When monoclinic MgSnP₂O₇ (space group No. 14) is calculated with r²SCAN, the occupation n_5s per Sn atom is 1.7, the barycentre of the filled part of the Sn 5s band referenced to the valence band edge Ev is -3.27 eV, the occupation n_5p per Sn atom is 1.0, the barycentre of the filled part of the Sn 5p band referenced to the valence band edge Ev is -3.88 eV, the occupation n_3p per P atom is 1.1 and the barycentre of the filled part of the P 3p band referenced to the valence band edge Ev is -6.34 eV.
When cubic Rh₂ZnGe (space group No. 225) is calculated with r²SCAN, the bare Drude plasma energy is 5.16 eV, the energy of the lowest-lying plasmon is 19.45 eV, the solar absorptance at zero transmittance is 47 %, the T_lum (film thickness 10 nm) is 23 % and the mean imaginary part of the interband dielectric function from 800 to 2500 nm is 19.
When tetragonal Ag₂ZnSiTe₄ (space group No. 121) is calculated with r²SCAN, the bandgap (r2SCAN, SOC not included) is 0.52 eV.
We ran r²SCAN+rVV10 on monoclinic C₄H₄N₂ (space group No. 14) and found that its energy separation between the two highest valence bands is 0.19 eV.